- K3Cu3W2S7 (P21): DFT-r2SCAN formation energy per atom -0.87 eV atom⁻¹
- ordered In0.75Al0.25N(102) surface (I-42m, tetragonal): r2SCAN+rVV10 E_surf 1.93 J/m2
- W7Mn2Pt3 (P4/mmm, tetragonal): DFT-r2SCAN V/N 15.5 A^3/atom
- tantalum monoarsenide (TaAs) (P63/mmc, hexagonal): DFT-r2SCAN magnetic moment 0.00 Bohr magnetons per atom
- Y4C7 (P21/c): r2SCAN+rVV10 magnetic moment 0.00 Bohr magnetons per atom
- KTi4O3N2 (P-6m2, hexagonal): r2SCAN+rVV10 formation energy per atom -2.45 eV atom⁻¹
- PtSnS(010) surface (Pca21, orthorhombic), slab: large: the study of adsorption in HSE06+D4 (starting from r2SCAN+rVV10's structures) CO adsorption energy (HSE06+D4) -1.16 eV
- ordered BeSe0.2S0.8 (R3m, rhombohedral), Br_S center: the study of a defect in HSE06 (with r2SCAN's lattice and size correction) HSE06 bromine donor ionization energy 0.60 eV, defect acceptor charge transition level (CTL) relative to EV from the HSE06 hybrid functional 3.21 eV, HSE06 depth of the defect's deepest level from the nearer band edge 0.60 eV
- CrSn2O4(PO4)2 (P-1, triclinic): G0W0 with the Bethe-Salpeter equation (from r2SCAN) computed optical band gap (G0W0-BSE) 2.98 eV, lowest G₀W₀-BSE excitation energy at Q = 0 2.99 eV, computed electron–hole binding energy counted in the optical gap E_opt 2.08 eV
- PtSc6Cl10 (P-1, triclinic): r2SCAN+rVV10 formation energy per atom -2.17 eV atom⁻¹
- Na5NdO4 (Immm, orthorhombic): G0W0 from r2SCAN (remark: 4f levels left out) computed minimum direct gap minus fundamental gap from G0W0, excluding exciton binding 0.03 eV
- ordered GaSb0.5P0.5 (I-42d, tetragonal): HSE06 with spin-orbit coupling computed band gap 1.50 eV
- CuW2N3 (P-6m2, hexagonal), neutral V_N center, nitrogen chemical potential at its upper limit: DFT-r2SCAN formation enthalpy 2.38 eV
- Al2Ge5O13 (C2/c), gap: G0W0, wavelength: 589, thickness: 500: r2SCAN+rVV10 with independent particles and G0W0's gap spread in the absorption edge across light polarizations 0.50 eV, absorption coefficient at 589 nm 0.00 per μm, photovoltaic efficiency limit for an absorber thickness of 500 nm 0.0 %, ion-clamped dielectric constant within the independent-particle approximation (IPA) 3.34, Abbe value 73.3
- CsNb4Si4Sb4 (Cmmm): r2SCAN+rVV10 shear modulus 24 GPa, tensile modulus 62 GPa
- Li2UW2O10 (P-1): DFT-r2SCAN V/N 14.8 A^3/atom